Calculated properties

| compound | symmetry | system | expt. | theory | remark | enthalpy of formation [eV/atom] |
|---|---|---|---|---|---|---|
| HfZr2SSe3Te2 | Cm | - | - | r2SCAN+D3(BJ) | - | -1.44 |
| Hf2VSe6 | R-3 | - | - | r2SCAN+rVV10 | doubtful: it includes the strain energy of another functional's geometry | -1.28 |
| HfNb2Mo8 | C2/m | - | - | HSE06 hybrid DFT | doubtful: it includes the strain energy of another functional's geometry | -0.06 |
| BaInTaO5 | C2/c | - | - | GGA-PBEsol | - | -2.56 |
| Cd2Zn3Hg3S2Te6 | C2 | - | - | WC | doubtful: it includes the strain energy of another functional's geometry | -0.34 |
| Cs2Rb2AgAuP2 | C2 | - | - | HSE06 hybrid DFT | - | -0.40 |
| CaMgAgAu4 | I-4m2 | - | - | HSE06 hybrid DFT | - | -0.50 |
| LaPrSc2Pt4Ge4 | C2/m | - | - | MACE-MPA-0 (machine-learned potential) | - | -1.09 |
| W2MoSe3STe2 | Cm | - | - | DFT-LDA | doubtful: it includes the strain energy of another functional's geometry | -0.51 |
| Ba4As2Se | Fd-3m | - | - | r2SCAN+D3(BJ) | doubtful: it includes the strain energy of another functional's geometry | -1.52 |
| PdNi2Al3 | P4/mmm | - | - | MACE-MPA-0 (machine-learned potential) | - | -0.73 |
| ZrRhZnIn | F-43m | - | - | r2SCAN meta-GGA | - | -0.55 |
| Pb8Mg2TeS5Se4 | Amm2 | - | - | r2SCAN meta-GGA | - | -0.75 |
| scheelite-type BaMoO4 | I4_1/a | - | formation enthalpy = -373.8 kcal/mol, or -2.702 eV/atom (298 K) | GGA-PBEsol | - | -2.60 |
| LaPtAuAl2 | P4/nmm | - | - | HSE06 hybrid DFT | doubtful: it includes the strain energy of another functional's geometry | -1.05 |
| BaMgAsH | P3m1 | - | - | GGA-PBEsol | - | -0.85 |
| Rb3Na6Sb2AsO12 | I222 | - | - | MACE-MPA-0 (machine-learned potential) | - | -1.76 |
| Si6CSn5 | C2 | - | - | rSCAN | doubtful: it includes the strain energy of another functional's geometry | 0.29 |
| Ba2GeTe4 | P2_1/m | - | - | r2SCAN meta-GGA | - | -1.24 |
| CsRb3Ba4As2Sb2 | I4mm | - | - | DFT-LDA | doubtful: it includes the strain energy of another functional's geometry | -0.72 |
| Y2RuNi | P4/mmm | - | - | r2SCAN meta-GGA | doubtful: it includes the strain energy of another functional's geometry | -0.38 |
| InAl4P4As | Imm2 | - | - | MS1 | doubtful: it includes the strain energy of another functional's geometry | -0.63 |
| Rb4In4Po3Te | Cm | - | - | HSE06 hybrid DFT | doubtful: it includes the strain energy of another functional's geometry | -0.68 |
| Ag4Cd2SnPbTe8 | Amm2 | - | - | r2SCAN meta-GGA | - | -0.25 |
| ZrMoSi | Pnma | - | - | OFR2 | doubtful: it includes the strain energy of another functional's geometry | -0.73 |
| Sr2Pb | Pnma | - | - | r2SCAN meta-GGA | doubtful: it includes the strain energy of another functional's geometry | -0.72 |
| BaInAs | Pnma | - | - | r2SCAN meta-GGA | - | -1.01 |
| Fe2P2O7 | P21/c | - | - | HSE06 hybrid DFT | - | -2.15 |
| SbSeCl | C2/m | 2D form, 1 layer | - | rVV10 | - | -0.52 |
| KNa2Au3P2 | R-3m | - | - | r2SCAN meta-GGA | - | -0.51 |
| HfZrS2Te2 | Cm | 2D form, 1 layer | - | PET-OMat-S (machine-learned potential) | doubtful: it includes the strain energy of another functional's geometry | -1.22 |
| CoIr2Ni3GeSi5 | Pmm2 | - | - | SCAN+rVV10 | doubtful: it includes the strain energy of another functional's geometry | -0.42 |